First-principles data

With HSE06 on r2SCAN geometries, we obtain for an O atom (bonded to 1 In, 1 Ga and 2 Zn at 1.87 to 2.54 Å) in a-InGaZnO (In:Ga:Zn = 1:3:2) (defect-free, melt-quenched sample 4) (remark: such values missed their lab check; a learned potential made the glass) a NQCC C_Q for ¹⁷O of -4.17 MHz.
With HSE06 on r2SCAN geometries, we obtain for an O atom (bonded to 4 In; 2.92 Å from the defect) at interstitial H (charge -1; as H on metal; nearest metals Zn at 1.7 Å, In at 1.8 Å, Zn at 2.5 Å, In at 2.8 Å and Zn at 3.3 Å) in amorphous InZnO_x (In/Zn = 1/1) (remark: such values missed their lab check; a learned potential made the glass; usually not the lowest form at this charge) a NQCC C_Q for ¹⁷O of 2.20 MHz.
With LAK on r2SCAN geometries, we obtain for an O atom (bonded to 4 Zn; 3.98 Å from the defect) at an O vacancy holding two H (charge +2; as one H on metal and a hydroxyl; the missing O was bonded to 3 In; nearest metals In at 2.1 Å, In at 2.2 Å, In at 2.9 Å, Zn at 3.5 Å and In at 3.6 Å) in amorphous InZnO_x (In/Zn = 1/5) (remark: such values missed their lab check; a learned potential made the glass) a NQCC C_Q for ¹⁷O of -1.87 MHz.
Calculations on an O atom (bonded to 4 In; 3.10 Å from the defect) at interstitial H (charge -1; as H on metal; nearest metals Ga at 1.5 Å, Ga at 3.0 Å, In at 3.0 Å, Ga at 3.1 Å and Ga at 3.2 Å) in amorphous InGaO_x (In/Ga = 3/1) with HSE06 on r2SCAN geometries (remark: such values missed their lab check; a learned potential made the glass; usually not the lowest form at this charge) yield a NQCC C_Q for ¹⁷O of 4.22 MHz.
With HSE06 on r2SCAN geometries, we obtain for an O atom (bonded to 2 In and 1 Ga; 2.76 Å from the defect) at an O vacancy holding two H (charge 0; as two H on metals; the missing O was bonded to 1 In and 2 Ga; nearest metals Ga at 1.9 Å, In at 2.4 Å, In at 3.1 Å, Ga at 3.3 Å and Ga at 3.4 Å) in amorphous InGaO_x (In/Ga = 1/2) (remark: such values missed their lab check; a learned potential made the glass; includes a lasting rearrangement of the glass) a NQCC C_Q for ¹⁷O of 6.74 MHz.
With HSE06 on r2SCAN geometries, we obtain for an O atom (of a hydroxyl; neighbours Zn at 1.96 Å (which has 4 O), Zn at 1.96 Å (5 O); H at 0.974 Å; 0.97 Å from the defect) at interstitial H (charge -1; as a hydroxyl; nearest metals Zn at 2.4 Å, Zn at 2.4 Å, Zn at 2.6 Å, Zn at 2.7 Å and In at 2.7 Å) in a-InGaZnO (In:Ga:Zn = 1:3:6) (remark: such values missed their lab check; a learned potential made the glass; it may ionize in a larger cell; metals trap two of the electrons, and in HSE06 such forms are almost never as stable as charge +1) a NQCC C_Q for ¹⁷O of -5.67 MHz and a ηQ of 0.76.
With LAK on r2SCAN geometries, we obtain for an O atom (bonded to 2 In and 2 Zn; 3.18 Å from the defect) at an O vacancy (charge 0; the missing O was bonded to 2 In and 2 Zn; nearest metals Zn at 1.6 Å, In at 1.9 Å, In at 2.2 Å, Zn at 2.4 Å and In at 3.5 Å) in a-InGaZnO (In:Ga:Zn = 2:1:1) (remark: such values missed their lab check; a learned potential made the glass) a NQCC C_Q for ¹⁷O of -1.66 MHz.
Calculations on an O atom (bonded to 2 Ga and 1 Zn; 2.76 Å from the defect) at an O vacancy holding one H (charge -1; as H on metal; the missing O was bonded to 1 In and 2 Ga; nearest metals Ga at 1.4 Å, In at 1.9 Å, Ga at 2.1 Å, In at 3.4 Å and Ga at 3.5 Å) in a-InGaZnO (In:Ga:Zn = 1:4:1) with HSE06 on r2SCAN geometries (remark: such values missed their lab check; a learned potential made the glass; metals trap two of the electrons, and in HSE06 such forms are almost never as stable as charge +1) yield a NQCC C_Q for ¹⁷O of 6.23 MHz.